Simulation summary

crystal  space group  system  method  result
monoclinic GaScY6N8  No. 10  +1.2% isotropic strain within the (001) plane  DFT (PBEsol)  atomic volume 14 Å3/atom
hexagonal PbGaLa  No. 194  -  WC  electronic DOS in a window of about ±0.2 eV centered on the Fermi energy 0.326 states/eV per atom
SiC  Pmm2  +2.4% biaxial strain in the (010) plane, other dimensions held  SevenNet-0 (machine-learned potential)  strain-induced change in total energy 12.03 meV/atom; average in-plane normal stress (+ tensile, − compressive) 7.285 GPa
ErHfC4  Pmmm  +1.5% biaxial strain in the (010) plane, other dimensions held  DFT (PBEsol)  magnetization M 0.4 μ_B/atom
tetragonal InLiCs2I6  No. 123  -  PET-MAD-S 1.6 (machine-learned potential)  polycrystalline shear modulus in the Voigt-Reuss-Hill approximation 8.63 GPa; modulus of elasticity (Hill average) 21.29 GPa; C11 36.18 GPa; C12 6.45 GPa; C13 4.97 GPa; C33 19.70 GPa
trigonal Mo4Ti8CN3  No. 164  at 4 gigapascals  DFT (r2SCAN)  unit-cell parameter a 2.903 Å; cell length c 28.29 Å; volumetric mass density 6.599 g/cm3; ⟨dNN⟩ 2.267 Å; d_min(Mo–first shell) 2.857 Å; longest Mo–neighbour distance in the first coordination sphere 2.903 Å
MnCo3  Pm-3m  -  PET-OMat-S (machine-learned potential)  polycrystalline shear modulus in the Voigt-Reuss-Hill approximation 144.2 GPa; modulus of elasticity (Hill average) 302.2 GPa; C11 224.4 GPa; C12 54.95 GPa; C44 205.8 GPa; polycrystalline Poisson's ratio ν (Hill average) 0.048
KInBr2  P-3m1  -  DFT (PBE)  CBM effective mass 0.41 m_0
tetragonal ordered Hf0.5Ti0.5O2  No. 119  -  PBE+U  atomic volume 13 Å3/atom
orthorhombic InCo2ZrSc  No. 65  at 7.5 gigapascals  DFT (r2SCAN)  electronic DOS in a window of about ±0.2 eV centered on the Fermi energy 0.887 states/eV per atom
orthorhombic Sn7Ir2Fe  No. 42  -  DFT (PBE)  atomic volume 21 Å3/atom
monoclinic Nb4Li2O11  No. 12  at 3 gigapascals  PBE+D3(BJ)  longest Nb–neighbour distance in the first coordination sphere 2.104 Å; (V − V0)/V0 -5.128 %